First-principles data

TaNb<sub>2</sub>S<sub>6</sub> (space group #166) by r2SCAN+D3 -> mass density 5.30 g/cm^3, formation energy with respect to competing phases 38 meV atom⁻¹, total density of states (TDOS) at E<sub>F</sub> 0.59 per eV per atom
HgPt<sub>2</sub>I<sub>6</sub> (space group #2), spin-restricted by r2SCAN+rVV10 -> mass density 6.89 g/cm^3, atomization energy per atom 2.59 eV/atom
AgH<sub>3</sub>SO<sub>5</sub> (space group #1) by r2SCAN meta-GGA -> mass density 3.03 g/cm^3, formation energy with respect to competing phases 32 meV atom⁻¹, atomization energy per atom 3.77 eV/atom
KIr2Cd3In6 (space group P6/mmm) by r2SCAN meta-GGA -> mass density 8.28 g/cm^3, atomization energy per atom 2.94 eV/atom, total density of states (TDOS) at E<sub>F</sub> 0.41 per eV per atom
Mn<sub>3</sub>CrO<sub>8</sub> (space group #1) by r2SCAN meta-GGA -> mass density 4.77 g/cm^3, formation energy with respect to competing phases 36 meV atom⁻¹, atomization energy per atom 5.01 eV/atom
MnPtF<sub>6</sub> (space group #148) by r2SCAN meta-GGA -> mass density 5.70 g/cm^3, formation energy with respect to competing phases -10 meV atom⁻¹, atomization energy per atom 3.88 eV/atom [experimental value: density = 5.64 g/cm³ (LiSbF6 type, powder)]
cubic cesium thorium bromide Cs2ThBr6 (space group Fm-3m) by DFT (PBE) -> mass density 4.18 g/cm^3, formation energy with respect to competing phases -82 meV atom⁻¹, atomization energy per atom 3.64 eV/atom
Li<sub>2</sub>CrF<sub>4</sub> (space group #82) by r2SCAN+U -> mass density 2.75 g/cm^3, formation energy with respect to competing phases 147 meV atom⁻¹
FeAs2 (space group Pnnm) by DFT (PBE) -> mass density 7.45 g/cm^3, formation energy with respect to competing phases -92 meV atom⁻¹, atomization energy per atom 3.88 eV/atom [experimental value: density = 7.4 g/cm³ (loellingite)]
MnRhF6 (space group P-1) by r2SCAN+U -> mass density 4.70 g/cm^3
ordered Y<sub>2</sub>NiGe<sub>1.5</sub>Si<sub>1.5</sub> (space group #191) by r2SCAN meta-GGA -> mass density 5.64 g/cm^3, formation energy with respect to competing phases 43 meV atom⁻¹, atomization energy per atom 5.14 eV/atom, total density of states (TDOS) at E<sub>F</sub> 0.36 per eV per atom
NaMnSe<sub>2</sub> (space group #6) by r2SCAN meta-GGA -> mass density 3.90 g/cm^3, formation energy with respect to competing phases 170 meV atom⁻¹, atomization energy per atom 3.18 eV/atom
CsH (space group Pm-3m) by r2SCAN+rVV10 -> mass density 4.17 g/cm^3, formation energy with respect to competing phases -80 meV atom⁻¹, atomization energy per atom 1.86 eV/atom [experimental value: CsH (Fm-3m): cohesive energy = 82.7 kcal/mol (298 K); CsH (cubic, Fm-3m): density = 3.41 g/cm³]
Li2CdSn (space group P63/mmc) by r2SCAN meta-GGA -> mass density 4.66 g/cm^3, formation energy with respect to competing phases 24 meV atom⁻¹, atomization energy per atom 2.21 eV/atom, total density of states (TDOS) at E<sub>F</sub> 0.07 per eV per atom
RhNbO<sub>4</sub> (space group #65) by r2SCAN meta-GGA -> mass density 6.40 g/cm^3, formation energy with respect to competing phases 33 meV atom⁻¹, atomization energy per atom 5.91 eV/atom
matlockite-type BaClF (space group #129) by DFT (PBE) -> mass density 4.43 g/cm^3, formation energy with respect to competing phases -36 meV atom⁻¹, atomization energy per atom 4.79 eV/atom [experimental value: density = 4.51 g/cm³ (tetragonal, 291 K)]
TlZr<sub>2</sub>N<sub>2</sub> (space group #139) by r2SCAN+rVV10 -> mass density 8.34 g/cm^3, formation energy with respect to competing phases 386 meV atom⁻¹, atomization energy per atom 6.01 eV/atom, total density of states (TDOS) at E<sub>F</sub> 0.43 per eV per atom
Pm<sub>3</sub>Ac<sub>2</sub>As<sub>2</sub>S<sub>2</sub> (space group #164) by r2SCAN+rVV10 -> mass density 7.02 g/cm^3, formation energy with respect to competing phases 44 meV atom⁻¹, total density of states (TDOS) at E<sub>F</sub> 0.38 per eV per atom
TlBiTe<sub>2</sub> (space group #166) by r2SCAN+rVV10 -> mass density 8.00 g/cm^3, atomization energy per atom 2.82 eV/atom [experimental value: density = 8.15 g/cm³ (X-ray density)]
La<sub>2</sub>O<sub>2</sub>(O<sub>2</sub>) (space group #12) by r2SCAN meta-GGA -> mass density 6.10 g/cm^3, formation energy with respect to competing phases -67 meV atom⁻¹, atomization energy per atom 6.35 eV/atom
GdGaAl (space group #194) by DFT (PBE) -> mass density 6.62 g/cm^3, formation energy with respect to competing phases 14 meV atom⁻¹, atomization energy per atom 3.83 eV/atom, total density of states (TDOS) at E<sub>F</sub> 0.41 per eV per atom
CaZn<sub>2</sub>Ge<sub>2</sub> (space group #139) by DFT (PBE) -> mass density 5.27 g/cm^3, formation energy with respect to competing phases 12 meV atom⁻¹, atomization energy per atom 2.63 eV/atom, total density of states (TDOS) at E<sub>F</sub> 0.40 per eV per atom
K<sub>2</sub>V<sub>4</sub>O<sub>11</sub> (space group #5) by r2SCAN meta-GGA -> mass density 2.70 g/cm^3, atomization energy per atom 5.50 eV/atom
Ce3Ga5 (space group Cmcm) by DFT (PBE) -> mass density 7.04 g/cm^3, formation energy with respect to competing phases -2 meV atom⁻¹, atomization energy per atom 3.85 eV/atom, total density of states (TDOS) at E<sub>F</sub> 1.74 per eV per atom
ZrVGe (space group I4/mmm) by r2SCAN meta-GGA -> mass density 7.04 g/cm^3
TaVMn (space group #74) by r2SCAN meta-GGA -> mass density 11.16 g/cm^3, atomization energy per atom 5.46 eV/atom, total density of states (TDOS) at E<sub>F</sub> 0.514 per eV per atom
monoclinic LuSb3F12 (space group Cm) by r2SCAN meta-GGA -> mass density 5.35 g/cm^3, formation energy with respect to competing phases 54 meV atom⁻¹, atomization energy per atom 4.31 eV/atom
Tl<sub>2</sub>Ba<sub>2</sub>Se<sub>3</sub> (space group #166) by r2SCAN+rVV10 -> mass density 6.41 g/cm^3, formation energy with respect to competing phases 2 meV atom⁻¹, atomization energy per atom 4.01 eV/atom
Li<sub>3</sub>SbS<sub>4</sub> (space group #111) by r2SCAN meta-GGA -> mass density 2.69 g/cm^3, formation energy with respect to competing phases 185 meV atom⁻¹, atomization energy per atom 3.20 eV/atom
Cs<sub>2</sub>RbVCl<sub>6</sub> (space group #2) by r2SCAN+U -> mass density 3.11 g/cm^3, formation energy with respect to competing phases 9 meV atom⁻¹
Li<sub>2</sub>RuO<sub>4</sub> (space group #7) by r2SCAN meta-GGA -> mass density 3.22 g/cm^3, formation energy with respect to competing phases 86 meV atom⁻¹, atomization energy per atom 4.45 eV/atom
CrB2 (space group R-3m) by DFT (PBE) -> mass density 5.20 g/cm^3, formation energy with respect to competing phases 1 meV atom⁻¹, atomization energy per atom 5.96 eV/atom, total density of states (TDOS) at E<sub>F</sub> 0.41 per eV per atom [experimental value: CrB2 (P6/mmm): density = 5.2 g/cm³ (theoretical density)]